{"formula": "Y4AuAsSe2", "sg": "P-1", "xc": "PET-OMAD-S (machine-learned potential)", "modulus of rigidity (Hill average) [GPa]": 36.90, "Young's modulus (Voigt–Reuss–Hill average) [GPa]": 95.95, "maximum zone-centre phonon frequency ω_max of the modelled cell [cm⁻¹]": 207.4, "total energy with respect to the P2/m-ordered phase [meV per atom]": -4.925, "ν (Hill average)": 0.300, "polycrystalline longitudinal sound velocity [km/s]": 4.335}
{"formula": "Nb5 Pb1", "sg": "Cmmm, orthorhombic", "xc": "DFT-r2SCAN", "volume [Å^3/atom]": 18.8}